crystal & symmetry & case & functional & remark & result & expt. \\
\hline
Nb$_{6}$BiSb & Pm$\bar{3}$ & - & SevenNet-0 (machine-learned potential) & - & volume 19.2 Å³ per atom & - \\
NbWS$_{4}$ & P$\bar{6}$m2 & neutral antisite W on the Nb sublattice, 24-atom host supercell & PBE+D3(BJ) & doubtful & density of states within about 0.4 eV of the Fermi level 0.286 states/eV per atom & - \\
orthorhombic PtSi & Pnma & (010) surface, 3.6 Å film & RPBE & - & calculated band gap 0.00 eV & bulk PtSi (B31, Pnma): band gap = 0 eV (a metal, no gap) \\
AgCuGa$_{2}$O$_{4}$ & P$\bar{6}$m2 & neutral vacant Ga site, pure-element reservoirs, 32-atom supercell & GGA-PBE & doubtful: it includes the strain energy of another functional's geometry & defect formation energy 6.96 eV & - \\
yttrium disilicate (Y$_{2}$Si$_{2}$O$_{7}$) & - & (110) thin film, approximately 11 Å thick, with S on the outermost O sites & GGA-PBE & - & mean distance to the nearest neighbour 1.775 Å; height between the outermost atoms 10.86 Å; distance from a replaced site to the nearest atom of the rest of the film 2.142 Å & - \\
ScTa3Re2 & Imm2 & - & PET-OMAD-S (machine-learned potential) & - & bulk modulus 203 GPa & - \\
Nb4CrN5 & I4/mmm & (001) surface, 11.0 Å film & HSE03 & not the ground state; doubtful: this k-mesh is coarse for a metal & work function 2.95 eV & - \\
GaAl2N3 & P3m1 & neutral Al vacancy (site 1 of 2), 24-atom cell & PBE0 & doubtful: the moment doesn't fit the electron count, so bands are partly filled on this k-mesh & calculated gap between filled and empty levels 0.000 eV; net spin moment of the cell 1.5 μB; largest spin moment on one atom 0.536 μB & - \\
ramsdellite manganese dioxide(100) slab & - & 4.5 Å thick film & PBE+U & not the ground state & net moment 1.00 μB per atom & - \\
lead selenide (PbSe) & Cmcm & 2D form, 3-layer slab & GGA-PBE & - & electron affinity 3.32 eV & PbSe (Fm-3m): electron affinity = 4.2 eV \\
ordered Al$_{1.5}$Ga$_{0.5}$O$_{3}$ & Cm & Ge atom occupying a Ga lattice site, site fraction 1/4 & GGA-PBE & - & substitution energy 2.62 eV & - \\
HfTaSi$_{4}$ & Pmma & - & DFT-LDA & - & energy of formation -0.49 eV per atom & - \\
ordered InGa$_{0.5}$Al$_{0.5}$O$_{3}$ & R3 & Zn atom occupying a Ga lattice site, site fraction 1/4 & GGA-PBE & doubtful & net spin moment of the cell 1 μB & - \\
ordered SrSe$_{0.5}$S$_{0.5}$ & P4/mmm & - & GGA-PBEsol & - & bulk modulus 49 GPa & - \\
Ge$_{5}$Si$_{2}$ & P$\bar{1}$ & neutral O in an interstitial position, 28-atom host supercell & PBEsol0 & - & calculated widest gap near the Fermi level 1.605 eV; calculated gap between filled and empty levels 1.605 eV & - \\
TaW$_{2}$MoN$_{4}$(11$\bar{2}$0) slab & P3m1 & 5.7 Å thick film & r²SCAN & doubtful: it includes the strain energy of another functional's geometry & surface energy 2.57 J/m² & - \\
HfZrTiN$_{3}$(010) slab & Imm2 & 9.0 Å thick film & revPBE & doubtful: it includes the strain energy of another functional's geometry & surface energy 1.21 J/m² & - \\
ZrHfN2 & P4/mmm & - & GGA-PBEsol & - & lattice constant a 3.197 Å; lattice constant c 4.529 Å & - \\
ordered WS$_{1.75}$Te$_{0.25}$ & P3m1 & Ta atom occupying a W lattice site (site 4 of 4), site fraction 1/12 & PBE+D3(BJ) & - & substitution energy -0.76 eV & - \\
hexagonal vanadium disilicide(0001) slab & - & 8.5 Å thick film & RPBE & - & density of states within about 0.2 eV of the Fermi level 0.540 states/eV per atom; spin polarisation near the Fermi level -11.27 %; largest spin moment on one atom 1.141 μB & - \\
cadmium hafnate (CdHfO$_{3}$) & C2/m & (001) surface plane, 14.1 Å thick film & DFT-LDA & - & ionization potential 6.51 eV & - \\
Ti$_{2}$CrCN$_{2}$ & P$\bar{3}$m1 & B atom occupying a C lattice site, site fraction 1/4 & GGA-PBEsol & - & substitution energy 1.00 eV & - \\
YSc$_{5}$N$_{6}$ & P2/m & - & PET-MAD-S 1.6 (machine-learned potential) & - & volume 11.8 Å³ per atom & - \\
ordered MgSi$_{0.75}$Ge$_{0.25}$N$_{2}$ & P1 & - & GGA-PBEsol & - & density 3.479 g/cm³; mean distance to the nearest neighbour 1.835 Å; lattice constant a 5.037 Å; lattice constant b 5.330 Å; lattice constant c 6.509 Å; mean distance from Ge to its 4 nearest neighbours 1.857 Å & - \\